First-principles data

Within PBEsol+DMFT, tetragonal Fe4 Ni3 (I4/mmm) (-2.4% [001] uniaxial strain) is found to have a maximum long-time d-shell magnetic moment in the paramagnetic phase of 1.983 Bohr magnetons and a max. instantaneous d moment of 2.483 Bohr magnetons.

Within PBEsol+DMFT, ScNbBi (I4/mmm) (on the lattice of ScZrBi) is found to have a maximum long-time d-shell magnetic moment in the paramagnetic phase of 0.116 Bohr magnetons, a max. instantaneous d moment of 1.743 Bohr magnetons and a quasiparticle mass enhancement 1/Z of 1.073.

tetragonal B1 C1 Fe1 Sc1 (P4/nmm) was studied in PBEsol+DMFT, where its maximum long-time d-shell magnetic moment in the paramagnetic phase equals 1.181 Bohr magnetons, its max. instantaneous d moment equals 2.028 Bohr magnetons and its quasiparticle mass enhancement 1/Z equals 2.677.

Within PBEsol+DMFT, orthorhombic Ag2 Ca3 Co2 N2 Sr1 (Fmmm) is found to have a maximum long-time d-shell magnetic moment in the paramagnetic phase of 0.402 Bohr magnetons, a max. instantaneous d moment of 1.495 Bohr magnetons and a quasiparticle mass enhancement 1/Z of 1.466.